First-principles data

TiW (100) (Fd-3m) [bcc (100)] deposited on BAs (110) (F-43m) / r²SCAN+rVV10 with HSE06 band edges (remark: this method failed a lab check: a barrier's change between two metals on one substrate) / Schottky barrier to the conduction band 1.46 eV / Schottky barrier to the valence band 0.291 eV
Cu (100) (Fm-3m) deposited on GaF3 (01-12) (R-3c) / r²SCAN+rVV10 with HSE06 band edges (remark: this method failed a lab check: a barrier's change between two metals on one substrate) / Schottky barrier to the conduction band 0.424 eV / Schottky barrier to the valence band 7.34 eV
Ni2Ge in contact with InAs (001) / r²SCAN with HSE06 band edges (remark: this method failed a lab check: a barrier's change between two contacts on one III–V crystal; this method failed a lab check: a barrier's change between two nitrides or other such compounds on Si or Ge) / Schottky barrier to the conduction band -0.273 eV / Schottky barrier to the valence band 0.522 eV
TiRu (100) (Pm-3m) deposited on ZrO2 (001) (P42/nmc), coincidence cell 4 / r²SCAN+rVV10 with HSE06 band edges (remark: this method failed a lab check: a barrier's change between two metals on one substrate) / Schottky barrier to the conduction band 1.22 eV / Schottky barrier to the valence band 4.47 eV
TiN (100) (Fm-3m) deposited on Rb2O (100) (Fm-3m) / r²SCAN+rVV10 with HSE06 band edges (remark: this method failed a lab check: a barrier's change between two metals on one substrate) / Schottky barrier to the conduction band 2.08 eV / Schottky barrier to the valence band 0.663 eV
Ca5Si3 in contact with Si (110) / r²SCAN with HSE06 band edges / Schottky barrier to the conduction band 0.598 eV / Schottky barrier to the valence band 0.521 eV
Ni2Si (100) (Pnma) deposited on Li3Sb (100) (Fm-3m) / r²SCAN+rVV10 with HSE06 band edges (remark: this method failed a lab check: a barrier's change between two metals on one substrate) / Schottky barrier to the conduction band 1.00 eV / Schottky barrier to the valence band 0.0259 eV
In (101) (I4/mmm) deposited on ZnO (0001)A (P63mc) / r²SCAN+rVV10 with HSE06 band edges (remark: this method failed a lab check: a barrier's change between two metals on one substrate) / Schottky barrier to the conduction band 0.0193 eV / Schottky barrier to the valence band 2.50 eV [measured: In on ZnO: Schottky barrier for electrons = 0.3 eV (300 K, n-type, highest reported value)]
TiSb2 (112) (I4/mcm) deposited on SrZn2As2 (0001) (P-3m1) / r²SCAN+rVV10 with HSE06 band edges (remark: this method failed a lab check: a barrier's change between two metals on one substrate) / Schottky barrier to the conduction band 0.667 eV / Schottky barrier to the valence band 0.421 eV
Pt (110) (Fm-3m) deposited on SrNiF6 (11-20) (R-3m) / r²SCAN+rVV10 with HSE06 band edges (remark: this method failed a lab check: a barrier's change between two metals on one substrate) / Schottky barrier to the conduction band 0.540 eV / Schottky barrier to the valence band 3.30 eV
Ru (0001)–1L Sb2Te3 interface / r²SCAN+rVV10 with HSE06 band edges (remark: the sheet didn't stay whole; this method failed a lab check: a barrier's change between two contacts, against spectra) / Schottky barrier to the conduction band -0.316 eV / Schottky barrier to the valence band 1.05 eV
V (110) on top of YTaO4 (010) (M′-fergusonite type) / r²SCAN+rVV10 with HSE06 band edges / Schottky barrier to the conduction band 1.33 eV
NdTe (100) (Fm-3m) deposited on AlN (10-10) (P63mc) / r²SCAN+rVV10 with HSE06 band edges (remark: this method failed a lab check: a barrier's change between two metals on one substrate; 4f levels left out) / Schottky barrier to the conduction band 2.18 eV / Schottky barrier to the valence band 3.46 eV
Co2Si (101) (Pnma) deposited on AlSb (111)B (F-43m), coincidence cell 2 / r²SCAN+rVV10 with HSE06 band edges (remark: this method failed a lab check: a barrier's change between two metals on one substrate) / Schottky barrier to the conduction band 1.05 eV / Schottky barrier to the valence band 0.499 eV
Li in contact with SiGe (001) / r²SCAN with HSE06 band edges / Schottky barrier to the conduction band 0.189 eV / Schottky barrier to the valence band 0.845 eV
Ir (111) (Fm-3m) deposited on CaO (100) (Fm-3m) / r²SCAN+rVV10 with HSE06 band edges (remark: this method failed a lab check: a barrier's change between two metals on one substrate) / Schottky barrier to the conduction band 2.81 eV / Schottky barrier to the valence band 2.50 eV